Crystal; Space group; Case; Method; Remark; Result
chalcopyrite CdSiAs2; I-42d; +2% biaxial strain in the (100) plane, other dimensions held; mBEEF; -; "strain energy 7.704 meV atom⁻¹; average in-plane normal stress (+ tensile, − compressive) 2.741 GPa"
orthorhombic AgCNS; Pnnm; -3% biaxial strain in the (001) plane; DFT (PBEsol); -; "strain energy 3.325 meV atom⁻¹; average in-plane normal stress (+ tensile, − compressive) -0.957 GPa"
Ga7P3As2Sb2; R3m, rhombohedral; +1.2% shear deformation between [11-20] and [0001]; DFT (PBEsol); -; "strain energy 0.374 meV atom⁻¹; shearing stress (τ) 0.432 GPa"
Sc2InGaO6; P-3m1; -3% uniaxial strain along [0001]; SG4; -; "strain energy 8.218 meV atom⁻¹; uniaxial stress (+ tensile, − compressive) -6.886 GPa"
PdRb2H6; Fm-3m, cubic; ε_[110] = -0.8%, uniaxial; DFT (PBEsol); -; "strain energy 0.064 meV atom⁻¹; uniaxial stress (+ tensile, − compressive) -0.153 GPa"
Zn2Hg4Se5Te; P3m1; +1% biaxial strain in the (10-10) plane; Stillinger-Weber (force field); -; "strain energy 1.393 meV atom⁻¹; average in-plane normal stress (+ tensile, − compressive) 0.820 GPa"
MgCdS2; Pmn2_1, orthorhombic; ε_[001] = -1.2%, uniaxial; r2SCAN-L; -; "strain energy 0.352 meV atom⁻¹; uniaxial stress (+ tensile, − compressive) -0.318 GPa"
ScAg2NaCl6; R-3, rhombohedral; ε_[1-100] = -2%, uniaxial; PET-OMat-S+D3(BJ) (machine-learned potential); -; "strain energy 0.794 meV atom⁻¹; uniaxial stress (+ tensile, − compressive) -0.546 GPa"
NiIrW2; Pmm2, orthorhombic; ε_[100] = -3%, uniaxial; PET-OMat-S (machine-learned potential); -; "strain energy 17.64 meV atom⁻¹; uniaxial stress (+ tensile, − compressive) -14.00 GPa"
Zn5S3SeTe; R3m, rhombohedral; (10-10) biaxial strain, ε = -1.5%; PET-OMat-S (machine-learned potential); -; "strain energy 3.510 meV atom⁻¹; average in-plane normal stress (+ tensile, − compressive) -1.682 GPa"
Al3AsSb2; I-4m2, tetragonal; ε_[001] = +1.5%, uniaxial; r2SCAN meta-GGA; -; "strain energy 1.256 meV atom⁻¹; uniaxial stress (+ tensile, − compressive) 1.003 GPa"
Al2FeMn; P4/mmm, tetragonal; +2% biaxial strain in (100), no Poisson relaxation; MACE-MPA-0 (machine-learned potential); -; "strain energy 7.646 meV atom⁻¹; average in-plane normal stress (+ tensile, − compressive) 4.668 GPa"
CaF2; Fm-3m; +3% biaxial strain in the (110) plane, other dimensions held; r2SCAN+D3(BJ); -; "strain energy 14.57 meV atom⁻¹; average in-plane normal stress (+ tensile, − compressive) 5.451 GPa"
monoclinic zirconium(IV) oxide; -; ε_[010] = -3.6%, uniaxial; rigid-ion Morse (force field); -; "strain energy 8.359 meV atom⁻¹; uniaxial stress (+ tensile, − compressive) -7.098 GPa"
Zn4CaSe4Te; Imm2, orthorhombic; +4.5% shear deformation between [100] and [010]; DFT-LDA; -; "strain energy 1.626 meV atom⁻¹; shearing stress (τ) 0.459 GPa"
Zn2CdSTe2; I-4m2, tetragonal; ε_[001] = -1.5%, uniaxial; vdW-DF-C09; -; "strain energy 0.534 meV atom⁻¹; uniaxial stress (+ tensile, − compressive) -0.405 GPa"
beta-PbO2; P42/mnm; +1.5% biaxial strain in the (110) plane, other dimensions held; PET-MAD-S 1.6+D3(BJ) (machine-learned potential); -; "strain energy 7.682 meV atom⁻¹; average in-plane normal stress (+ tensile, − compressive) 5.607 GPa"
Al2PSb; Pmc2_1, orthorhombic; (001) biaxial strain, ε = -1%; PET-OMat-S+D3(BJ) (machine-learned potential); -; "strain energy 2.330 meV atom⁻¹; average in-plane normal stress (+ tensile, − compressive) -1.565 GPa"
Si2SnGe; Cc, monoclinic; ε_[001] = -1%, uniaxial; r2SCAN meta-GGA; -; "strain energy 0.984 meV atom⁻¹; uniaxial stress (+ tensile, − compressive) -1.315 GPa"
In4Al2P3Sb3; P3m1; +1.6% uniaxial strain along [11-20]; MACE-MPA-0 (machine-learned potential); -; "strain energy 1.413 meV atom⁻¹; uniaxial stress (+ tensile, − compressive) 0.970 GPa"
Cu2Mg2Ba; I4/mmm, tetragonal; ε_[001] = -1.5%, uniaxial; DFT (PBEsol); doubtful; strain energy 0.703 meV atom⁻¹
Al2NiMo; Fm-3m, cubic; (001) biaxial strain, ε = +2%; r2SCAN meta-GGA; doubtful; strain energy 7.369 meV atom⁻¹
H3SBr; R3m; +3% uniaxial strain along [1-100], other dimensions held; BEEF-vdW; doubtful: it relaxed to a cell whose proportions differ from the given one's by over 8%; "strain energy 0.757 meV atom⁻¹; uniaxial stress (+ tensile, − compressive) 0.609 GPa"
MgTlBiCl6; P312; -1.2% biaxial strain in the (11-20) plane; r2SCAN+rVV10+SOC; -; "strain energy 0.453 meV atom⁻¹; average in-plane normal stress (+ tensile, − compressive) -0.195 GPa"
zinc-blende MgSe; F-43m; +2.4% biaxial strain in the (111) plane; PET-OMAD-S (machine-learned potential); -; "strain energy 6.073 meV atom⁻¹; average in-plane normal stress (+ tensile, − compressive) 1.608 GPa"
SnCaKRbO4; P2/m, monoclinic; (001) biaxial strain, ε = -1.5%; DFT (PBEsol); -; "strain energy 4.367 meV atom⁻¹; average in-plane normal stress (+ tensile, − compressive) -3.148 GPa"
B1 zinc monoselenide; -; (001) biaxial strain, ε = +3%; PET-OMat-S (machine-learned potential); -; "strain energy 12.36 meV atom⁻¹; average in-plane normal stress (+ tensile, − compressive) 3.025 GPa"
lanthanum indium oxide (LaInO3); P6_3/mmc, hexagonal; ε = -3% along [11-20], all other strain components zero; vdW-DF3-opt1; -; "strain energy 9.814 meV atom⁻¹; uniaxial stress (+ tensile, − compressive) -6.614 GPa"
chalcopyrite zinc silicon nitride; -; (110) biaxial strain, ε = -2%; r2SCAN meta-GGA; -; "strain energy 11.82 meV atom⁻¹; average in-plane normal stress (+ tensile, − compressive) -9.410 GPa"
A15 PtV3; Pm-3n, cubic; ε_[110] = +1.5%, uniaxial; CHGNet 0.3.0 (machine-learned potential); -; "strain energy 0.064 meV atom⁻¹; uniaxial stress (+ tensile, − compressive) 0.012 GPa"
inverse perovskite InTi3N; -; (001) biaxial strain, ε = +2%; r2SCAN meta-GGA; -; "strain energy -0.255 meV atom⁻¹; average in-plane normal stress (+ tensile, − compressive) 1.234 GPa"
AgKO2; C2/c, monoclinic; (001) biaxial strain, ε = +1.5%; AM05; -; "strain energy 1.265 meV atom⁻¹; average in-plane normal stress (+ tensile, − compressive) 0.647 GPa"